Calculated properties

Q: What does PET-OMat-S (machine-learned potential) give for HfNi12Ga3 in P4/mmm, tetragonal (under biaxial strain of +2% in the (001) plane)?
A: The volume is 11.9 Å³/atom.

Task: estimate the PBEsol result for In3N2As in P3m1.
Answer: density of states within about 0.2 eV of the Fermi level 0.159 states/eV per atom